DFT results

Crystal, Space group, Functional, Result
NaPdO(AsO4), C2/c, r²SCAN, saturation magnetisation μ_0M_s 0.002 T; DOS spin polarization at EF -61 %
ordered Ni3Ga0.5Al0.5, P4/mmm, r²SCAN, saturation magnetisation μ_0M_s 0.24 T; DOS spin polarization at EF -59 %
La12InSi5, Immm, r²SCAN, saturation magnetisation μ_0M_s 0.029 T; DOS spin polarization at EF 16 %
NaPaBr4, C2/m, r²SCAN+rVV10, saturation magnetisation μ_0M_s 0.12 T
Ba2SrTaO6, P2_1/c, r²SCAN, saturation magnetisation μ_0M_s 0.071 T; DOS spin polarization at EF -100 %
SrLaRh2O6, Imm2, r²SCAN, saturation magnetisation μ_0M_s 0.095 T; DOS spin polarization at EF -97 %
Ba3YIr2O9, P-3m1, r²SCAN, saturation magnetisation μ_0M_s 0.17 T; DOS spin polarization at EF -100 %
LiCaMnF6, C2/c, r²SCAN+U, saturation magnetisation μ_0M_s 0.42 T
Y6FeSe2, P-62m, r²SCAN, saturation magnetisation μ_0M_s 0.050 T; DOS spin polarization at EF -20 %
Cs3Ba2NpO6, C2/m, r²SCAN, saturation magnetisation μ_0M_s 0.089 T
K3PuCl6, R-3, r²SCAN+rVV10, saturation magnetisation μ_0M_s 0.17 T
Na6MnF8, Fm-3m, r²SCAN+U, saturation magnetisation μ_0M_s 0.30 T
Mg2Cr3O8, P-1, r²SCAN+U, saturation magnetisation μ_0M_s 0.52 T
PtGaO4, I4_1md, r²SCAN, saturation magnetisation μ_0M_s 0.19 T; DOS spin polarization at EF -89 %
NaCaUCl6, P-31c, r²SCAN+U, saturation magnetisation μ_0M_s 0.13 T
Co2NiCu, P4mm, r²SCAN, saturation magnetisation μ_0M_s 1.15 T; DOS spin polarization at EF -48 %